at 0 K, r2SCAN run on tetragonal SrNdAlO4 in No. 107 finished: max. clamped EO coefficient rij = 4.45 pm/V, maximum clamped EO figure of merit n³r/εr (εr in the field direction) = 2.20 pm/V, maximum clamped electro-optic figure of merit n³r = 35.8 pm/V
at 0 K, r2SCAN+rVV10 run on orthorhombic potassium trisulfide in No. 36 finished: max. clamped EO coefficient rij = 14.86 pm/V, max. n³r^S = 124.8 pm/V, clamped (n³r/ε)_max with ε along the field = 17.794 pm/V
at 0 K, r2SCAN run on tetragonal Li2BeSiS4 in No. 82 finished: max. clamped EO coefficient rij = 0.95 pm/V, maximum clamped EO figure of merit n³r/εr (εr in the field direction) = 1.26 pm/V, maximum clamped electro-optic figure of merit n³r = 8.6 pm/V
at 0 K, r2SCAN run on leucophanite (NaCaBeSi2O6F) finished: max. clamped EO coefficient rij = 0.20 pm/V, maximum clamped EO figure of merit n³r/εr (εr in the field direction) = 0.14 pm/V, maximum clamped electro-optic figure of merit n³r = 0.83 pm/V
at 0 K, r2SCAN+rVV10 run on orthorhombic NaScSnO4 in No. 26 finished: max. clamped EO coefficient rij = 2.18 pm/V, max. n³r^S = 14.7 pm/V, clamped (n³r/ε)_max with ε along the field = 1.26 pm/V
at 0 K, r2SCAN+rVV10 run on cubic Bi12TiO20 in No. 197 finished: max. clamped EO coefficient rij = 4.79 pm/V, max. n³r^S = 67.0 pm/V, clamped (n³r/ε)_max with ε along the field = 1.85 pm/V
at 0 K, r2SCAN run on orthorhombic Mg2HgS3 in No. 36 finished: max. clamped EO coefficient rij = 5.09 pm/V, maximum clamped electro-optic figure of merit n³r = 54.8 pm/V, maximum clamped EO figure of merit n³r/εr (εr in the field direction) = 5.42 pm/V
at 0 K, r2SCAN run on defect chalcopyrite cadmium thiogallate in No. 82 finished: max. clamped EO coefficient rij = 3.51 pm/V, maximum clamped EO figure of merit n³r/εr (εr in the field direction) = 5.00 pm/V, maximum clamped electro-optic figure of merit n³r = 43.6 pm/V